Calculated properties

wurtzite AlN (P63mc), Mg on Al's site next to Mg on Al's site, charge +1, spin 3/2, about C1 symmetry, nucleus: N with 3 Al at 1.90 to 1.94 Å and 1 Mg at 2.13 Å, 3.46 Å from the atom with the most spin by r2SCAN on HSE06 geometries -> ¹⁴N NQCC 4.36 MHz, Voronoi spin population of the atom 0.559 electrons
boron nitride (BN) (F4̄3m), substitutional Cu impurity at the B site, charge -1, spin 1/2, about Cs symmetry, nucleus: N with 3 B at 1.49 to 1.51 Å and 1 Cu at 1.81 Å, 1.81 Å from the atom with the most spin by r2SCAN on HSE06 geometries -> ¹⁴N NQCC -1.58 MHz, Voronoi spin population of the atom 0.102 electrons
Si2N2O (Cmc21), Mn on Si's site, charge +1, spin 1, about C1 symmetry, nucleus: N with 1 Mn at 1.76 Å and 2 Si at 1.76 Å, 1.76 Å from the atom with the most spin, the lower in isotropic coupling's size of 2 such by r2SCAN on HSE06 geometries (remark: the sign means little, as η is near 1) -> ¹⁴N NQCC 1.52 MHz